| crystal | space group | system | method | remark | ionisation energy [eV] |
|---|---|---|---|---|---|
| CsCN7 | P2_12_12_1, No. 19 | (0 0 1) slab, terminated by N over N, from the bulk band edges | DFT (r2SCAN) | - | 6.49 |
| LiSrP | P6_3/mmc, No. 194 | (0001) slab, terminated by a half layer of LiP over Sr, from the bulk band edges | DFT (r2SCAN) | - | 4.07 |
| Sr2YTaO6 | I4/m, No. 87 | (0 0 1) slab, terminated by YTaO4 over O, from the bulk band edges | hybrid DFT (HSE06) | - | 6.00 |
| CuAlTeO6 | P4_2nm, No. 102 | (1 0 1) slab, terminated by O over Cu, O, O and Te, from the bulk band edges | DFT (r2SCAN) | - | 7.52 |
| GaMo4Te4Se4 | F-43m, No. 216 | (3 1 1) slab, terminated by Mo over 2 Se and Mo, from the bulk band edges | hybrid DFT (HSE06) | - | 4.31 |
| Mg3V2O8 | Cmce, No. 64 | (0 1 0) slab, terminated by a half layer of MgO2 over VO2, from the bulk band edges | hybrid DFT (HSE06) | - | 9.56 |
| Pr3SbO7 | Cmcm | (110) surface, ending in half a plane of O over O, from the bulk band edges | DFT (r2SCAN) | 4f levels left out | 5.86 |
| SrV3O7 | Pnma | (110) surface, ending in O over V, from the bulk band edges | r2SCAN+U | - | 5.50 |
| V3AsTe3 | P6_3/m, No. 176 | (11-20) slab, terminated by Te over Te, VTe and V, from the bulk band edges | DFT (r2SCAN) | - | 5.41 |
| ErZnAsO | P4/nmm, No. 129 | (1 0 1) slab, terminated by As over ZnO, from the bulk band edges | DFT (r2SCAN) | 4f levels left out | 4.93 |
| CaMg(AsO4)F | C2/c | (110) surface, ending in O over CaAsO, from the bulk band edges | hybrid DFT (HSE06) | - | 8.65 |
| Ba6Fe8S15 | I4/m, No. 87 | (1 1 0) slab, terminated by a half layer of Ba2S over S, from the bulk band edges | hybrid DFT (HSE06) | - | 3.86 |
| Bi2RuO6 | C2/m, No. 12 | (0 0 1) slab, terminated by Bi over O, from the bulk band edges | DFT (r2SCAN) | - | 4.84 |
| BiMnO(PO4) | P2_1/c, No. 14 | (0 1 0) slab, terminated by O over O, from the bulk band edges | hybrid DFT (HSE06) | - | 7.36 |
| Ca2GeB2O7 | P-42_1m, No. 113 | (2 0 1) slab, terminated by O over O, O and B, from the bulk band edges | hybrid DFT (HSE06) | - | 7.02 |
| PtSnTe | P2_13, No. 198 | (2 1 0) slab, terminated by Te over Pt, from the bulk band edges | hybrid DFT (HSE06) | - | 4.97 |